We ran r²SCAN on W2BiLaO9 in P21/c, #14 and found that its magnetic moment is 0.0 Bohr magnetons per atom. When Sc2AsS in P4/nmm, #129 is calculated with r²SCAN, the magnetic moment is 0.0 Bohr magnetons per atom.